first transition state in the aqueous cleavage of the Ge-Ge bond of Ge(GeH3)2(OH)-GeH3 (a cluster model of germanium) by water (helped by NH3), 3 further explicit waters, etchant at 1 mol/L, associative path; at this point: Ge-O forms and H transfer; ωB97M-V/SMD//B3LYP-D4; Wiberg index of the scissile Ge–Ge bond to the leaving group 0.96; q_IAO(central Ge) 0.44 e; IAO charge on the leaving Ge 0.26 e; Ge-O WBO (bond being formed) 0.16